Within DFT (r2SCAN), NiCuGa2 (space group No. 62) is found to have an electric field gradient V_zz at Ni of 2.47 ×10²¹ V/m², an electric field gradient asymmetry η at the nickel nucleus of 0.64, a modulus of the nickel nuclear quadrupole coupling e²Qq/h of 9.66 MHz, a highest pure quadrupole resonance frequency of nickel of 5.15 MHz, an electric field gradient V_zz at Cu of -2.15 ×10²¹ V/m² and an electric field gradient asymmetry η at the copper nucleus of 0.78. Within DFT (r2SCAN), SrCa3Co (space group P21/m) is found to have an electric field gradient V_zz at Sr of 1.68 ×10²¹ V/m², an electric field gradient asymmetry η at the strontium nucleus of 0.52, a modulus of the strontium nuclear quadrupole coupling e²Qq/h of 12.4 MHz, a highest pure quadrupole resonance frequency of strontium of 2.02 MHz, an electric field gradient V_zz at Co of -2.64 ×10²¹ V/m² and an electric field gradient asymmetry η at the cobalt nucleus of 0.70. Within DFT (r2SCAN), Sr2Ag2Al (space group No. 43) is found to have a V/N of 27.4 Å^3/atom. SrZnGe (space group No. 187) was studied in DFT (r2SCAN), where its Re ε_r at 633 nm wavelength equals 7.1 and its imaginary part of the dielectric function at 633 nm equals 22. CoRhIr (space group No. 44) was studied in DFT (r2SCAN), where its mean Co Bader volume equals 9.9 Å³, its mean Rh Bader volume equals 13.7 Å³ and its mean Ir Bader volume equals 15.6 Å³. SrBiO(BO3) (space group No. 14) was studied in r2SCAN shifted to the HSE06 gap+SOC, where its static refractive index n(0) equals 1.98, its electronic dielectric constant equals 3.91, its refractive index at 589 nm equals 2.03, its long-wavelength birefringence equals 0.088, its Δn at 589 nm equals 0.101 and its Abbe value equals 24. Within r2SCAN+rVV10, La7FeBr12 (space group No. 148) is found to have an electron effective mass of 4.10 m_e. V2MnPd8 (space group No. 12) was studied in DFT (r2SCAN), where its modulus of the manganese nuclear quadrupole coupling e²Qq/h equals 10.2 MHz and its highest pure quadrupole resonance frequency of manganese equals 2.95 MHz.